1. IrSi in Pnma, Br_i migration, kick-out configuration with Br in place of Si at the energy minimum, transport along the fastest axis [010]: r²SCAN+rVV10 + harmonic transition-state theory on rescaled r²SCAN geometries and vibrations (remark: not checked against measurements; the lowest interstitial has a host atom off its site, which may take a high barrier to reach; the small cell strains the interstitial, raising its energy; the small cell strains the saddle, raising its energy; most of the impurity would be trapped at vacancies, so a measured diffusivity would be lower) log10 of the diffusion coefficient in m²/s at 100 °C -27.9, log10 of the diffusion coefficient in m²/s at 400 °C -18.7, log10 of the diffusion coefficient in m²/s at 800 °C -14.5, Arrhenius activation energy Ea of diffusion at 400 °C 1.53 eV, log10 D0 (D0 in m²/s, T = 400 °C) -7.3
2. MoP in P-6m2, F migration by the interstitial mechanism, in the fastest direction, along [001]: PBEsol + harmonic transition-state theory on rescaled r²SCAN geometries and vibrations (remark: not checked against measurements) log10 of the diffusion coefficient in m²/s at 100 °C -35.4, log10 of the diffusion coefficient in m²/s at 400 °C -22.0, log10 of the diffusion coefficient in m²/s at 800 °C -15.8, Arrhenius activation energy Ea of diffusion at 400 °C 2.22 eV, log10 D0 (D0 in m²/s, T = 400 °C) -5.4